crystal & space group & system & method & remark & result \\
\hline
gas-phase oxidative addition Rh(MeCp) + HBr → RhH(MeCp)Br & - & - & ωB97X-D3(BJ) & - & reaction entropy at 298 K and 1 bar -153.5 J/(mol K); zero-point contribution to the reaction enthalpy 11.2 kJ/mol \\
amorphous InGaZnO4 of low density (5.53 g/cm³) & - & Zn atom (bonded to 4 O; 2.56 Å from the defect) at an O vacancy with one H 2.2 Å away (charge -1; as H on metal; the missing O was bonded to 2 In and 1 Ga; the metals nearest to the vacant site are In at 1.4 Å, In at 1.9 Å, Ga at 2.9 Å, Zn at 3.0 Å and Ga at 3.1 Å) & LAK on r²SCAN geometries & such values missed their lab check; a learned potential made the glass; it may ionize in a larger cell; metals trap two of the electrons, and in HSE06 such forms are almost never as stable as charge +1 & quadrupole coupling C_Q of ⁶⁷Zn 26.8 MHz \\
sinoite (Si$_2$N$_2$O) & - & ($\mathrm{B_{Si}}$ + $\mathrm{P_{Si}}$) complex, charge +1, spin 1/2, about C1 symmetry, nucleus: B with 1 O at 1.43 Å and 3 N at 1.54 to 1.66 Å, part of the defect, 1.66 Å from the atom with the most spin & r²SCAN on HSE06 geometries & not fully relaxed; in a test radical the isotropic part was over 25% off the all-electron value & isotropic ¹¹B hyperfine coupling a -17.4 MHz; axial ¹¹B hyperfine coupling b (A∥ = a + 2b) 1.64 MHz \\
wurtzite GaN & P63mc & Ca on Ga's site next to interstitial Li, charge +1, spin 1/2, about Cs symmetry, nucleus: Ga with 4 N at 1.91 to 2.00 Å, 2.0 Å from the atom with the most spin & hybrid DFT (HSE06) & the isotropic part lacks core polarization & principal ⁶⁹Ga hyperfine value (smallest in size) -63.9 MHz; principal ⁶⁹Ga hyperfine value (middle in size) -67.0 MHz; principal ⁶⁹Ga hyperfine value (largest in size) -72.5 MHz \\